Calculated properties

* WMoS$_{4}$ in P$\bar{3}$m1, +1.5% biaxial strain parallel to (0001), zero out-of-plane strain: MACE-MPA-0+D3(BJ) (machine-learned potential) strain-induced change in total energy 8.380 meV/atom, average in-plane stress (tensile positive) 4.807 GPa
* Y$_{2}$In$_{2}$AlN$_{5}$ in R$\bar{3}$m, ε$_{biax}$ = +3% in the (0001) plane: PET-OMAD-S (machine-learned potential) strain-induced change in total energy 24.25 meV/atom, average in-plane stress (tensile positive) 9.999 GPa
* Ga in Cmce, -4.5% biaxial strain in the (001) plane: PET-OMAD-S (machine-learned potential) strain-induced change in total energy 28.15 meV/atom, average in-plane stress (tensile positive) -5.405 GPa
* NbSn$_{2}$S$_{3}$Se$_{3}$ in P3m1, -4.5% biaxial strain parallel to (0001), zero out-of-plane strain: LDA (remark: doubtful: it includes the strain energy of another functional's geometry) strain-induced change in total energy 35.89 meV/atom
* RhCo$_{3}$Si$_{4}$ in R3, ε$_{biax}$ = +2.4% in the (0001) plane: PBE strain-induced change in total energy 14.42 meV/atom, average in-plane stress (tensile positive) 8.263 GPa
* Ge$_{2}$SiN$_{4}$ in Pm, +1.2% shear, axes [001] and [010]: MACE-MPA-0 (machine-learned potential) strain-induced change in total energy 0.363 meV/atom, σ$_{shear}$ 0.812 GPa
* Li2NbBiO6 in R-3, +2.25% biaxial strain in the (0001) plane: SevenNet-0 (machine-learned potential) strain-induced change in total energy 6.405 meV/atom, average in-plane stress (tensile positive) 3.817 GPa
* Pt$_{2}$NiPdGe$_{2}$Si$_{2}$ in Pm, +4.5% shear, axes [100] and [001]: SevenNet-0 (machine-learned potential) strain-induced change in total energy 4.263 meV/atom, σ$_{shear}$ 1.941 GPa
* InNaO in P4/mmm, +0.75% biaxial strain in the (110) plane: PET-MAD-S 1.6 (machine-learned potential) strain-induced change in total energy 1.013 meV/atom, average in-plane stress (tensile positive) 1.294 GPa
* GaAlAs$_{2}$ in P3m1, +2% biaxial strain parallel to (0001), zero out-of-plane strain: AM05 strain-induced change in total energy 9.044 meV/atom, average in-plane stress (tensile positive) 3.154 GPa
* WMo$_{2}$Si$_{6}$ in C222, -0.8% [010] uniaxial strain: PET-OMAD-S+D3(BJ) (machine-learned potential) strain-induced change in total energy 0.954 meV/atom, applied uniaxial stress (σ > 0 for tension) -3.091 GPa
* Co$_{2}$CuAl$_{3}$ in C2/m, ε$_{biax}$ = -3.6% in the (001) plane: PET-OMat-S (machine-learned potential) strain-induced change in total energy 26.34 meV/atom, average in-plane stress (tensile positive) -9.596 GPa
* Si$_{4}$GeSn$_{3}$ in Cmm2, +1.6% biaxial strain parallel to (001), zero out-of-plane strain: PET-OMAD-S (machine-learned potential) strain-induced change in total energy 5.386 meV/atom, average in-plane stress (tensile positive) 2.055 GPa
* SiGe in Pmna, ε$_{biax}$ = -1% in the (001) plane: r²SCAN strain-induced change in total energy 2.354 meV/atom, average in-plane stress (tensile positive) -1.687 GPa
* In$_{2}$PAs in P$\bar{4}$m2, +1% [100] uniaxial strain: PBE strain-induced change in total energy 0.495 meV/atom, applied uniaxial stress (σ > 0 for tension) 0.705 GPa
* CaZrO3 in Cm, -1.6% biaxial strain in the (010) plane: r²SCAN strain-induced change in total energy 4.296 meV/atom, average in-plane stress (tensile positive) -3.449 GPa
* Ga$_{3}$AlO$_{6}$ in Cm, ε$_{biax}$ = +1.5% in the (001) plane: GFN1-xTB (tight binding) strain-induced change in total energy 3.943 meV/atom, average in-plane stress (tensile positive) 3.715 GPa
* Al4PAs3 in Amm2, -2.4% biaxial strain in the (001) plane: PBE strain-induced change in total energy 9.813 meV/atom, average in-plane stress (tensile positive) -2.906 GPa
* BiSb$_{3}$Se$_{3}$Te$_{3}$, sheet, uniaxial ΔL/L$_{0}$ = +1% along the in-plane direction orthogonal to a shortest lattice vector: MACE-MPA-0+D3(BJ) (machine-learned potential) strain-induced change in total energy 0.399 meV/atom, 2D uniaxial stress σ (positive in tension) 0.423 N/m
* GeSSe in P3m1, ε$_{biax}$ = -1.6% in the (0001) plane: SevenNet-l3i5+D3(BJ) (machine-learned potential) strain-induced change in total energy 4.781 meV/atom, average in-plane stress (tensile positive) -2.431 GPa
* Sn$_{3}$Se$_{2}$Te in I4/mmm, ε$_{biax}$ = -2% in the (100) plane: PBEsol strain-induced change in total energy 6.404 meV/atom, average in-plane stress (tensile positive) -1.964 GPa
* Al$_{4}$SbP$_{3}$ in P$\bar{4}$3m, +2% [001] uniaxial strain: PBE strain-induced change in total energy 2.237 meV/atom, applied uniaxial stress (σ > 0 for tension) 1.564 GPa
* HfZrSe$_{4}$, sheet, uniaxial strain ε$_{xx}$ = +3%, x ∥ shortest lattice vector: PET-MAD-S 1.6 (machine-learned potential) strain-induced change in total energy 7.011 meV/atom, 2D uniaxial stress σ (positive in tension) 1.798 N/m
* Nb5Al2C3 in R-3m, +1.5% biaxial strain in the (0001) plane: PBEsol (remark: doubtful) strain-induced change in total energy 7.113 meV/atom
* mercury in P6/mmm, uniaxial strain ∥ [0001]: +1.6%, transverse dimensions constant: PBE strain-induced change in total energy 0.449 meV/atom, applied uniaxial stress (σ > 0 for tension) 0.317 GPa
* anatase titanium dioxide, ε$_{biax}$ = -1% in the (110) plane: RPBE strain-induced change in total energy 1.589 meV/atom, average in-plane stress (tensile positive) -2.102 GPa
* cubic aluminum nitride in F$\bar{4}$3m, ε$_{biax}$ = +2% in the (111) plane: MEAM (force field) strain-induced change in total energy 9.328 meV/atom, average in-plane stress (tensile positive) 6.975 GPa
* Sn$_{4}$S$_{5}$Se$_{3}$ in Cm, -1.5% [010] uniaxial strain: PET-OMAD-S+D3(BJ) (machine-learned potential) strain-induced change in total energy 1.592 meV/atom, applied uniaxial stress (σ > 0 for tension) -1.567 GPa
* Ca$_{5}$Ge$_{3}$H in I4/mcm, +6.75% shear, axes [100] and [001]: PET-OMat-S (machine-learned potential) strain-induced change in total energy 11.24 meV/atom, σ$_{shear}$ 2.198 GPa
* zirconium tetraiodide in P2/c, uniaxial strain ∥ [100]: +2.4%, transverse dimensions constant: LDA strain-induced change in total energy 1.351 meV/atom, applied uniaxial stress (σ > 0 for tension) 0.441 GPa
* cubic gallium nitride, +1% [111] uniaxial strain: GFN1-xTB (tight binding) strain-induced change in total energy 0.675 meV/atom, applied uniaxial stress (σ > 0 for tension) 1.690 GPa
* AlBN$_{2}$ in P3m1, ε$_{biax}$ = -0.8% in the (0001) plane: PBE strain-induced change in total energy 1.800 meV/atom, average in-plane stress (tensile positive) -4.411 GPa